DFT results

r²SCAN+D3(BJ)-ATM predicts that Cu substituting for Pd (13-fold site) in Pd3Ge in I4/mcm (1 in 24) (remark: doubtful: it includes the strain energy of another functional's geometry) has an energy of substitution of 0.5 eV.
PET-OMat-S (machine-learned potential) gives nitrogen-site phosphorus (PN) (site 6 of 6) in YTa3N6 in P21/m (1 of 24 replaced) an energy of substitution of 3.4 eV.
DFT-PBEsol predicts that oxygen-site chlorine (ClO) (site 3 of 4) in Ba2LaCu3O7 in P4mm (1 of 28 replaced) (remark: doubtful) has an energy of substitution of 1.5 eV.
DFT-r2SCAN gives yttrium-site strontium (SrY) in YSc2In3N6 in P4/mmm (1 of 4 replaced) an energy of substitution of 4.6 eV.
DFT-HSE06 predicts that phosphorus-site silicon (SiP) (3-fold site) in Ca3Cu2Zn2P4 in P-3m1 (1 of 12 replaced) (remark: doubtful: it includes the strain energy of another functional's geometry) has an energy of substitution of 1.9 eV.
r²SCAN+D3(BJ)-ATM gives oxygen-site nitrogen (NO) in Hf3ZrO in Pm-3m (1 of 8 replaced) an energy of substitution of 1.5 eV.
DFT-HSE06 predicts that Cd substituting for Ag (site 1 of 2) in TiAg3Zn12 in P4/mmm (1 in 6) has an energy of substitution of 0.5 eV.
WC gives Al substituting for Ge (site 6 of 8) in SnGe8Si3 in P1 (1 in 16) (remark: doubtful: it includes the strain energy of another functional's geometry) an energy of substitution of 0.4 eV.
DFT-HSE06 gives palladium-site niobium (NbPd) in L12 PdCu3 (1 of 8 replaced) an energy of substitution of 2.2 eV.
AM05 predicts that palladium-site silver (AgPd) in TiPdSi in Pnma (1 of 8 replaced) (remark: doubtful: it includes the strain energy of another functional's geometry) has an energy of substitution of 1.8 eV.
BLYP predicts that silicon-site manganese (MnSi) in NiSi2 in Fm-3m (1 of 16 replaced) (remark: doubtful: it includes the strain energy of another functional's geometry) has an energy of substitution of -0.4 eV.
PET-OMat-S (machine-learned potential) predicts that palladium-site manganese (Mn_{Pd}) in A15 V3Pd (1 of 8 replaced) has an energy of substitution of -0.4 eV.
SOGGA predicts that titanium-site silicon (SiTi) in 1T-TiSe2 (1 of 9 replaced) (remark: doubtful: it includes the strain energy of another functional's geometry) has an energy of substitution of 2.6 eV.
DFT-PBEsol gives indium-site tungsten (WIn) in alpha-CuInSe2 (1 of 10 replaced) an energy of substitution of 3.2 eV.
r²SCAN+SOC gives palladium-site lithium (LiPd) (site 3 of 5) in Pd12Au3Bi in P4/mmm (1 of 24 replaced) (remark: doubtful: it includes the strain energy of another functional's geometry) an energy of substitution of -1.1 eV.
r²SCAN+rVV10 predicts that Zn substituting for In (9-fold site) in Y3PtIn5 in P31m (1 in 15) has an energy of substitution of 0.2 eV.